We ran DFT (r2SCAN) on ZrTi₂Ni₂ (P4/mbm) and found that its real permittivity ε′ at 633 nm is -4.1 and its imaginary permittivity ε″ at 633 nm is 22. We ran hybrid DFT (HSE06) on CdGe₅Br₁₂ (C2/m) and found that its computed energy gap including spin-orbit interaction is 3.00 eV. When (NH₄)₂C₄N₁₂ (C2/m) is calculated with hybrid DFT (HSE06), the computed direct band gap is 3.27 eV and the computed energy gap including spin-orbit interaction is 3.21 eV. When MgPtGa₆ (C2/m) is calculated with DFT (r2SCAN), the CIE 1976 lightness is 87, the a* value is 1, the b* (CIELAB color) is -1 and the CIELAB chroma is 1.